DFT results

compound, symmetry, system, functional, remark, result
pentatitanium trisilicide (Ti5Si3), P63/mcm, "K diffusion via vacancies, substitutional on the Ti site, paired with V_Ti", RPBE on r2SCAN geometries, not checked against measurements, "Eb(solute–vacancy), with Eb > 0 for attraction 0.49 eV"
SrTiO3 in non-crystalline form, -, "reaction Sr-O + H2 → Sr-H + H-O of one molecule with one Sr-O bond, representative site with a 2.36 Å Sr–O bond, target Sr bound to 8 O, leaving O bound to 1 Ti and 3 Sr inclined at 102°, 110° and 118° to the bond, pristine site without the molecule", r2SCAN+rVV10, a learned potential made the glass, net Bader charge of the strontium atom under attack 1.62 e; leaving O Bader charge -1.28 e
silicon-doped InAlP2 (P-4m2) containing 6.8×10²⁰ cm⁻³ of substitutional Si_Al (6.25% of that sublattice), -, "ordered alloy, neutral dopants in a periodic supercell, undoped r2SCAN lattice parameters, without SOC", TASK on r2SCAN geometries, the same calculation in HSE06 missed its lab check; the band edge that is followed isn't the host's outermost in this method, "calculated carrier-induced bandgap shift at matched electron density (undoped host, uniform neutralising background) -0.033 eV"
clean (110) surface of InP, -, "Ru atom (bonded to 4 O) of intact adsorbed RuO4, adsorption density 0.68 nm⁻²", r2SCAN on r2SCAN+rVV10 geometries, "partly dissociated, with a bond stretched by over 18%; at best metastable, as a reacted form is lower", Q_Bader of Ru (ground state) 1.44 e
reaction TiCpCl3* → TiCpCl2* + Cl* on Si/Ti-terminated C54-TiSi2(131) (axes a < b < c), -, -, r2SCAN+rVV10//rev-vdW-DF2, "the same calculation in rev-vdW-DF2 missed its lab check; the barrier may be too low, as DFT didn't follow the whole path; it probably has a faster way to split; the top lies below the separated reactants or products", "ETS − EIS, with the adsorbed reactant as initial state -0.01 eV; transition-state energy relative to the gas-phase reactant -2.92 eV"
ferroelectric orthorhombic hafnium(IV) oxide, -, "defect pair of Zr replacing Hf and N replacing O, charge 0, spin 1/2, on the O site with 3 Hf at a mean 2.10 Å, about C1 symmetry, nucleus: O with 3 Hf at 2.04 to 2.14 Å, 2.81 Å from the atom with the most spin", DD-PBE0 on HSE06 geometries, the electron may be partly the host's own, isotropic hyperfine interaction with the oxygen-17 nucleus -9.22 MHz; ¹⁷O dipolar hyperfine coupling T (A∥ = a_iso + 2T) -4.18 MHz; ¹⁷O quadrupolar coupling constant CQ 1.93 MHz; atomic spin population (Voronoi partitioning) 0.023 electrons
4H-carborundum, P63mc, "Tc replacing Si, 4H polytype, charge +1, spin 1, on the quasi-cubic site of Si, about C3v symmetry, nucleus: Si with 4 C at 1.88 to 1.90 Å, 3.15 Å from the atom with the most spin, mean of 9 alike", PBEsol on HSE06 geometries, -, atomic spin population (Voronoi partitioning) 0.022 electrons
all-amorphous HfO2-on-In3GaZn2O8 stack, -, O atom (bonded to 1 In at 2.02 Å and 2 Hf at 2.05 to 2.17 Å; 2.3 Å from the defect's centre; 0.3 Å into the amorphous In3GaZn2O8 from the interface) at an O vacancy (charge +2; 0.7 Å into the amorphous In3GaZn2O8 from the interface) in a stack, r2SCAN ΔSCF on HSE06 geometries, atoms' shifts narrowly missed their lab check; one small model of the interface, core-level shift (CLS) of O 1s from its mean binding energy inside the pristine (defect-free) amorphous In3GaZn2O8 0.21 eV
α-Al2O3, R-3c, "Ge on Al's site next to Y on Al's site, charge +1, atom: Y with 9 O at 2.05 to 2.99 Å, part of the defect", HSE06 ΔSCF on r2SCAN geometries, "such values missed their lab check, which had only other elements", Y 3d core-level binding energy shift relative to substitutional Y on the Al site in charge state 0 0.55 eV
reaction MoH2(EtCp)2* → MoH2(cyclo[C(CHCH3)CHCHCHCH])(EtCp)* + H* on Mo(110) precovered with 9.1 NH per nm², -, in-plane cell area 1.75 nm², r2SCAN+rVV10//rev-vdW-DF2, "the same calculation in rev-vdW-DF2 missed its lab check on clean surfaces' barriers; the layer has a lower arrangement that the search missed; the layer rearranges into a higher form than its reference, and a lower one may exist", "transition-state energy relative to the gas-phase reactant -2.29 eV; ETS(covered) − ETS(clean), both relative to the gas phase 2.63 eV"
reaction of aqueous HF2⁻ with Si(SiH3)3-Cl (a cluster model of Si after halogen etching) that breaks the Si-Cl bond, -, "explicit solvation by 2 further H2O, 1 mol dm⁻³ etchant, by an associative mechanism", ωB97M-V/SMD//B3LYP-D4, "this method missed its lab check; no saddle was found, so a constrained structure stands in for it", second-step (Si–Cl bond scission) transition-state electronic energy relative to the reactants at infinite separation -72.8 kJ/mol
zinc-blende AlP, F-43m, "As on Al's site, neutral", PBEsol (partly with r2SCAN force constants) + T-matrix, "not checked against measurements; from a small supercell, whose images affect the defect strongly", "f_res,min from the phonon scattering phase shifts, sharp or broad resonance 2.5 THz"
"aqueous conversion of [Co(C6H5N3)(OH)(H2O)4]²⁺ (octahedral, singlet, ligand bound by 1 ring N, protonated at ring N) to [Co(C6H4N3)(H2O)5]²⁺ (octahedral, quintet, ligand bound by 1 ring N)", -, "balanced by liquid water; ligand, in any protonation state: benzotriazole", ωB97M-V/SMD//B3LYP-D4 with no outer waters, not checked against measurements, standard ΔG at 25 °C -21.8 kJ/mol
monoclinic zirconium(IV) oxide, P21/c, "Ba replacing Zr, charge -1, spin 1/2, about C1 symmetry, nucleus: Ba with 8 O at 2.39 to 3.28 Å, part of the defect, 4.45 Å from the atom with the most spin", DD-PBE0 on HSE06 geometries, this charge is never the stable one, CQ(¹³⁷Ba) -114 MHz; atomic spin population (Voronoi partitioning) 0.023 electrons
all-amorphous HfO2-on-InGaZnO4 stack, -, O atom (bonded to 1 Zn at 1.95 Å and 2 In at 2.01 to 2.06 Å; 5.6 Å from the defect's centre; 4.5 Å into the amorphous InGaZnO4 from the other interface) at an O vacancy (charge 0; 6.3 Å into the amorphous InGaZnO4 from the interface) in a stack, HSE06 ΔSCF, atoms' shifts narrowly missed their lab check; one small model of the interface; includes a wider rearrangement of the stack, O 1s binding energy shift with respect to the same atom without the defect -0.11 eV
hexagonal boron nitride, -, "defect pair of a vacant N site and C replacing N, at the measured lattice, charge +1, spin 1/2, about Cs symmetry, nucleus: B with 1 N at 1.41 Å and 1 C at 1.51 Å, 1.51 Å from the atom with the most spin", DFT-HSE06, in a test radical the isotropic part was over 25% off the all-electron value, principal ¹¹B hyperfine coupling constant of smallest magnitude -17.0 MHz; intermediate-magnitude principal value of the ¹¹B hyperfine tensor -21.6 MHz; principal ¹¹B hyperfine coupling constant with the largest absolute value -28.0 MHz; core-polarization contribution to the ¹¹B isotropic hyperfine coupling constant -3.30 MHz
amorphous 3:1:1 indium-gallium-zinc oxide, -, "In atom (neighbours O at 2.15, 2.18, 2.21, 2.23, 2.24 and 2.29 Å; nearest metal Zn at 3.14 Å; 2.35 Å from the defect) at interstitial H (charge +1; as a hydroxyl; nearest metals In at 2.4 Å, Zn at 2.5 Å, Zn at 2.6 Å, In at 2.6 Å and In at 2.6 Å)", r2SCAN ΔSCF, "not checked against measurements; a learned potential made the glass; without the cell's charged background, about 0.2 eV higher per unit of positive charge", In 3d core-level binding energy shift relative to the In average in the defect-free film 0.30 eV
α-cristobalite SiO2(101) with 4.9 single silanols per nm², -, "band of the symmetric C-H stretch of CH3 bonded to O (2 modes per cell) at the reacting site after the step O-Hf(OMe)3* → O-HfH(OMe)2* + H2C=O (earlier: Hf(OMe)4 monomer binds at O-H and loses OMe as MeOH), 1.6 nm² cell", DFT-PBEsol, "not checked against measurements; another conformer than in r2SCAN+rVV10; the product may have lower forms; rough, from few k-points", IR intensity per cell summed over both in-plane directions 64 km/mol
antiparallel bilayer of Bi2Se3 sliding from AbCaB CbAcB to AbCaB AcBaC stacking, -, "stacking order: bottom → top, anions: uppercase", r2SCAN+rVV10, -, unit-cell parameter frozen at the single-layer value 4.127 Å
polar Pca2₁ ZrO2 with cation-site fractions of 12.5% Sc and 6.25% Mo, -, "zero external stress, one Zr26Sc4Mo2O64 SQS supercell, one domain, index 1 for the long axis and 3 for the polar axis, pointing along P relative to fluorite", r2SCAN+rVV10, not checked against measurements, piezoelectric modulus e33 -2.00 C m⁻²; piezoelectric modulus e31 -2.50 C m⁻²; piezoelectric modulus e32 -2.24 C m⁻²; piezoelectric modulus e15 -0.42 C m⁻²; piezoelectric modulus e24 0.67 C m⁻²
Si2H6 adsorbed on the Si-terminated NiSi2(111) surface pre-covered by 9.5 Cl nm⁻², -, in-plane cell area 1.15 nm², rev-vdW-DF2, the surface itself rearranges, net QTAIM charge on the adsorbate 0.01 e; work function shift upon adsorption 0.03 eV; harmonic ν_max of the adsorbate 2171 1/cm
Ru(CO)5 adsorbed on the Ru(0001) surface precovered with 7.5 × 10^14 NH/cm², -, in-plane cell area 1.59 nm², RPBE//rev-vdW-DF2, the same calculation in rev-vdW-DF2 missed its lab check on clean surfaces; a ligand is bound by another atom than usual; an adsorbed state may be short-lived; it may split as it lands; the layer has a lower arrangement that the search missed, "surface binding energy of the adsorbate, Eb (negative if bound) -1.63 eV; weakening of adsorption relative to the clean surface (positive if weaker) 0.52 eV"
H interstitial near the interfaces of a HfO2/SiO2/Si(110) gate stack, -, "0.6 Å into the Si from interface 1, the upper (110) face of Si against SiO2, bonded to 1 Si at charge +1, bonded to 1 Si at charge -1", DFT-HSE06, one site in one model; its depth differs with its charge; this method missed its lab check, "Hubbard U of the defect level, U_eff, with q = 0 as the middle charge state -0.73 eV"
aluminium (Al), Fm-3m, "randomly distributed Zr_Al substitutional defects, concentration of 5.8 per 100 host sites", DFT-PBEsol, -, minimum Zr–Zr nearest-neighbor distance 2.91 Å; shortest Zr–Al distance 2.77 Å; minimum Al–Al nearest-neighbor distance 2.73 Å
"ZrCl4 on the GaAs(100) 2×2 reconstruction, As-dimer terminated, one H per dimer", -, associative (non-dissociative) adsorption at 0.78 nm⁻², r2SCAN+rVV10, not checked against measurements, "adsorption energy, negative when adsorption is favourable -0.93 eV"
"Pt at the Cu/TaN coincidence phase boundary, (111) plane of Cu against the Ta-terminated (0001) plane of WC-type TaN", -, "areal solute density 1/0.66 nm⁻², commensurate 4:3 surface cells, θ = 30°, ε(TaN) = -0.6%, -0.6%", DFT-r2SCAN, "not checked against measurements; an idealized interface, with no sites tried inside the TaN", "segregation energy at the most stable site, relative to a substitutional site in bulk Cu (negative = favorable segregation) -0.39 eV"
zinc-blende indium monoantimonide, -, "Er replacing In, μi = μi(pure element) for every species", r2SCAN+rVV10 with HSE06 band edges, an unsure finite-size correction; the guest's 4f shell is frozen; not checked against measurements, formation energy (EF = Eg/2) -0.59 eV; most stable charge state with the Fermi level at midgap 0.00 e
an extra O atom in amorphous Zr41Si11N48, -, "in one cell, at the most stable site, with nearby atoms Si 1.71, Zr 2.24, Zr 2.27, Zr 2.29 Å away, without zero-point energy", PBEsol on rescaled r2SCAN geometries, "not checked against measurements; the glass itself settled at a site, which makes this unsure; a most stable site has a host atom moved to another place, and a lower one may have been missed; a learned potential made the glass", incorporation energy per atom at the most stable site (triplet O2 gas reference) -4.94 eV
FeAl, Pm-3m, "in shear on (112) along [-1-11], other stresses relaxed", DFT-PBEsol, -, shear stress based on instantaneous area at a shear strain γ of 1.4% 1.21 GPa; shear stress based on instantaneous area at a shear strain γ of 3.5% 2.96 GPa; shear stress based on instantaneous area at a shear strain γ of 7% 5.64 GPa
(111) face of germanium with one hydrogen atom chemisorbed on each outermost atom, -, "band of the skeletal bend at Mo bonded to Cl, Ge and two O (one mode per cell) at the reacting site after the step Ge-H* + MoO2Cl2 → Ge-MoO2Cl* + HCl, in-plane cell area of 1.2 nm²", rev-vdW-DF2, the product may have lower forms, band position (harmonic approximation) 314 1/cm
bare Pd(111), -, "ordered monolayer of the amine C4H11N (R-NH2 → RNH2*, R = butyl), 3.81 molecules per nm², 1 per cell", optB88-vdW on rev-vdW-DF2 geometries, this kind of calculation missed its lab check; r2SCAN+rVV10's magnetism here may be an artefact; such changes were mostly too negative; noisy by about 0.05 eV, work function shift ΔΦ on coating -2.74 eV
gaseous Cr(C2H4)(CO)4, -, name: tetracarbonyl(ethylene)chromium, ωB97X-D3(BJ), -, shortest center-to-ligand Cr-C distance 1.837 Å; maximum centre-to-ligand Cr–C distance 2.195 Å; minimum C-Cr-C angle 85 degrees; maximum C-Cr-C angle 168 degrees; smallest C-Cr-C2H4 angle 96 degrees; largest C-Cr-C2H4 angle 159 degrees